DFT results

With DD-r2SCAN, we obtain for the Mg_Si-O_i complex in 4H-carborundum (global-minimum configuration found for each charge state) (remark: not checked against measurements) an E(0/-) - E_VBM of 0.93 eV, a d(E_T − E_V)/dp, 0/-1 level of 6 meV/GPa and a pressure derivative of the (0/-1) level depth below the conduction-band minimum of -3 meV/GPa.